First-principles data

At the r2SCAN0 level, Mg8Sc15SbO32 in R-3m shows a density of 3.72 g/cm³ and an energy above competing phases of 92 meV/atom.

According to r²SCAN, the (110) surface of Sc2Ir5B3 in P4/mbm has a work function of 4.37 eV.

At the r2SCAN+U level, rhombohedral CrLaO3 in R-3c shows a density of 6.75 g/cm³ and an energy above competing phases of -125 meV/atom. As measured, CrLaO3 (Pnma) has a density of 6.7 g/cm³.

At the the study of adsorption in HSE06+D4 (starting from r2SCAN's structures) level, monoclinic TaInO4(001) surface in C2/m shows an adsorption energy of OH by HSE06+D4 of 2.14 eV.

At the r²SCAN level, the (001) surface of NiPdTe in P4/nmm shows an adsorption energy of whole H2O in r2SCAN of -0.26 eV.

At the RPBE level, rhombohedral TiCoO3(10-14) surface in R-3 shows an adsorption energy of whole CO2 in RPBE of -0.08 eV.

According to HSE06, monoclinic PdCuRbSe5 in P21/m has a computed least direct gap of 1.85 eV.

At the r2SCAN+rVV10 level, rhombohedral Cr2Ba3O8 in R-3m shows a computed least direct gap of 0.16 eV.